First-principles data

CaAl4O7 (space group C2/c), at 600 K | DFT-r2SCAN | κ$_{L}$ along a: 3.4 W/mK | b-axis lattice thermal conductivity: 3.3 W/mK | lattice thermal conductivity along [001]: 4.6 W/mK